Simulation summary

crystal & space group & system & theory & remark & result \\
\hline
Sc2PdSi2 & - & (100) film, about 13 Å thick (on the ordered crystal's own axes) & DFT (PBEsol) & - & unit cell dimension a 4.146 Å; b-axis length 6.315 Å; mean nearest-neighbor separation 2.551 Å; vertical height h between the lowest and highest atoms 11.51 Å \\
Sc5Sb3S & No. 193 & In substitutional on Sc (In_Sc) (8-fold site), dopant: In, 10% & DFT (PBEsol) & - & DOS within ~0.4 eV of EF 0.688 states/eV per atom \\
Sc8Se7N & No. 69 & closely spaced dopants & MACE-MPA-0 (machine-learned potential) & - & pair association energy (negative favors association) 0.083 eV \\
Fe2Al & No. 164 & (0001) face, slab thickness = 10.2 Å & DFT (r2SCAN) & - & surface energy γ 2.77 J/m^2 \\
Ga3Al3As4Sb2 & No. 25 & - & HSE12 & - & theoretical widest band gap in the vicinity of the Fermi level 1.438 eV; theoretical E_LUMO − E_HOMO 1.438 eV \\
SrZrO3 & C2/c & (010) surface, 10.0 Å film & hybrid DFT (HSE06) & - & theoretical lowest direct band-gap energy E_dir 4.158 eV \\
Hf3SSe2Te3 & - & nanosheet & DFT (PBEsol) & - & theoretical E_LUMO − E_HOMO 0.000 eV \\
L21 Rh2CuSn & - & (110) face, slab thickness = 4.3 Å & DFT (r2SCAN) & - & surface energy γ 1.72 J/m^2 \\
SnGe3Si6 & No. 119 & neutral Ge interstitial (Ge_i), vs. pure elements, 30 atoms/cell & DFT-LDA & doubtful: it includes the strain energy of another functional's geometry & ΔEf 2.86 eV \\
Rb3NaRu2O8 & P-3m1 & neutral Rb interstitial, 28-atom cell, from the pure elements & DFT (r2SCAN) & - & ΔEf 2.04 eV \\
RbSbF3Br & No. 2 & (010) face, slab thickness = 6.8 Å & hybrid DFT (HSE06) & - & theoretical lowest direct band-gap energy E_dir 5.128 eV \\
Cu2PSe4 & I-42m & - & DFT (PBEsol) & - & average volume per atom 21.6 Å3/atom \\